First-principles data

At the HSE06 level, a vacancy of Sc next to interstitial H in cubic Sc2O3 in Ia-3 shows a pairing energy for E_F = E_v + E_g/2 (positive if bound) of 1.99 eV, a pairing energy for n-type limit, E_F = E_c (positive if bound) of -0.74 eV and a pairing energy for neutral pair from neutral constituents (positive if bound) of 5.06 eV.

At the r2SCAN level, the complex formed by substitutional silicon on the lanthanum site and an oxygen interstitial in hexagonal lanthanum oxide in #164 shows a pairing energy for Si_La^{•} + O_i^{•} -> (Si_La–O_i)^{••} (positive if bound) of 0.26 eV, a pairing energy for Si_La^{•} + O_i^{×} -> (Si_La–O_i)^{•} (positive if bound) of -0.17 eV and a pairing energy for Si_La^{•} + O_i′′ -> (Si_La–O_i)′ (positive if bound) of 1.00 eV.